First-principles data

compound; symmetry; system; functional; result; measured
LiAlGe2As4; No. 82; -; r2SCAN+rVV10; "density 4.42 g/cm³; energy above competing phases 29 meV/atom; cohesive energy 3.51 eV/atom"; -
HfTaN3; No. 54; -; DFT (r2SCAN); "density 11.01 g/cm³; energy above competing phases -33 meV/atom; cohesive energy 7.32 eV/atom"; -
CaLa3Mg5; No. 141; -; DFT (r2SCAN); "density 3.47 g/cm³; energy above competing phases 48 meV/atom; cohesive energy 2.58 eV/atom; states at Fermi level 0.81 per eV per atom"; -
Ti2MoAl; Fm-3m; -; DFT (r2SCAN); "density 5.72 g/cm³; energy above competing phases 7 meV/atom; cohesive energy 5.00 eV/atom; states at Fermi level 0.74 per eV per atom"; -
TmScS3; No. 62; -; DFT (r2SCAN); "density 4.94 g/cm³; energy above competing phases 29 meV/atom"; -
Ge3Se4; No. 166; no spin; r2SCAN+rVV10; "density 5.73 g/cm³; cohesive energy 3.48 eV/atom; states at Fermi level 0.352 per eV per atom"; -
Fe3Sb2; No. 164; -; r2SCAN+rVV10; "density 7.26 g/cm³; energy above competing phases 50 meV/atom; cohesive energy 4.02 eV/atom"; -
LiBaSr2Sc2GaAs2O5; No. 74; -; DFT (r2SCAN); "density 4.99 g/cm³; energy above competing phases -19 meV/atom; cohesive energy 5.35 eV/atom"; -
InVO4-V; -; -; DFT (r2SCAN); "density 5.79 g/cm³; energy above competing phases 57 meV/atom; cohesive energy 5.30 eV/atom"; InVO4 (phase not stated): density 4.61 g/cm³ (crystalline phase)
CaFe2ScN3; No. 10; -; DFT (r2SCAN); "density 4.37 g/cm³; energy above competing phases 176 meV/atom; cohesive energy 5.10 eV/atom; states at Fermi level 0.22 per eV per atom"; -
Hf6Ge; No. 8; no spin; DFT (r2SCAN); "density 12.82 g/cm³; cohesive energy 6.22 eV/atom; states at Fermi level 0.59 per eV per atom"; -
Cr2MnGe; P4/nmm; -; DFT (r2SCAN); "density 6.76 g/cm³; energy above competing phases 29 meV/atom; cohesive energy 3.57 eV/atom; states at Fermi level 0.36 per eV per atom"; -
MnFeF6; No. 15; -; r2SCAN+U; "density 3.71 g/cm³; energy above competing phases 15 meV/atom"; -
Zr6NS5O21F15; No. 1; -; DFT (r2SCAN); "density 2.71 g/cm³; energy above competing phases 87 meV/atom; cohesive energy 5.24 eV/atom"; -
NaIn3Al4Se8; No. 1; -; r2SCAN+rVV10; "density 4.56 g/cm³; energy above competing phases 42 meV/atom; cohesive energy 3.74 eV/atom"; -
GdIn2O4; No. 11; -; DFT (r2SCAN); "density 7.14 g/cm³; energy above competing phases 58 meV/atom; cohesive energy 5.26 eV/atom; states at Fermi level 0.04 per eV per atom"; -
NiSc2O4; No. 91; -; r2SCAN+U; "density 4.32 g/cm³; energy above competing phases 82 meV/atom"; -
MnGeSi2N5; No. 8; -; DFT (r2SCAN); "density 4.65 g/cm³; energy above competing phases 156 meV/atom; cohesive energy 5.18 eV/atom"; -
SmMnAlGe; No. 63; -; DFT (r2SCAN); "density 6.29 g/cm³; energy above competing phases 51 meV/atom; states at Fermi level 0.35 per eV per atom"; -
Fe6RhGaN2; No. 166; -; DFT (r2SCAN); "density 7.92 g/cm³; energy above competing phases 154 meV/atom; cohesive energy 4.66 eV/atom; states at Fermi level 0.61 per eV per atom"; -
YMnInO5; No. 8; -; r2SCAN+U; "density 5.95 g/cm³; energy above competing phases 100 meV/atom"; -
Hf3O4; P2/m; -; DFT (r2SCAN); "density 10.20 g/cm³; energy above competing phases 80 meV/atom; cohesive energy 7.54 eV/atom; states at Fermi level 0.11 per eV per atom"; -
Nb2OTe2; No. 11; -; r2SCAN+rVV10; "density 6.80 g/cm³; energy above competing phases 86 meV/atom; cohesive energy 5.44 eV/atom; states at Fermi level 0.31 per eV per atom"; -
Ni2Pd4CuAu; P4/mmm; -; DFT (r2SCAN); "density 12.00 g/cm³; energy above competing phases 74 meV/atom; cohesive energy 4.12 eV/atom; states at Fermi level 0.75 per eV per atom"; -
LiCdBi; Pnma; -; r2SCAN+D4; "density 6.83 g/cm³; energy above competing phases 28 meV/atom; states at Fermi level 0.01 per eV per atom"; -
V2Mn2C3; No. 166; -; DFT (PBEsol); "density 6.46 g/cm³; energy above competing phases 62 meV/atom; states at Fermi level 0.44 per eV per atom"; -
Zr2Co2NiCuAl2; No. 115; no spin; DFT (r2SCAN); "density 7.03 g/cm³; cohesive energy 5.00 eV/atom; states at Fermi level 0.93 per eV per atom"; -
AlRhZrO5; No. 7; -; DFT (r2SCAN); "density 6.05 g/cm³; energy above competing phases 52 meV/atom; cohesive energy 6.29 eV/atom"; -
NiIn2O5; No. 63; -; r2SCAN+U; "density 6.72 g/cm³; energy above competing phases 99 meV/atom"; -
Mn2Al2Sn3Si2; No. 71; -; DFT (r2SCAN); "density 6.20 g/cm³; energy above competing phases 181 meV/atom; cohesive energy 3.67 eV/atom; states at Fermi level 0.30 per eV per atom"; -
BaCuTeF; No. 129; -; DFT (r2SCAN); "density 6.27 g/cm³; energy above competing phases -10 meV/atom; cohesive energy 4.41 eV/atom"; -
Mo7Si3; No. 1; -; DFT (r2SCAN); "density 8.66 g/cm³; energy above competing phases 53 meV/atom; cohesive energy 5.65 eV/atom; states at Fermi level 0.46 per eV per atom"; -